formula	system	method	mean NN distance [angstrom]	minimum first-shell distance around Sr [angstrom]	maximum distance from Sr to its first-shell neighbors [angstrom]
cubic perovskite strontium titanium oxide	[001]–[110] shear strain: +1.5%	HSE06 hybrid DFT	2.108	2.742	2.771